Simulation summary

With HSE06, we obtain for the (001) surface of HfTiO4 [P2/c] (10.1 Å film) a CBM depth below vacuum of 3.3 eV. Calculations on the (010) surface of CuGaSeTe [Cc] (12.5 Å film) with PBE yield a specific surface energy of 0.3 J m⁻².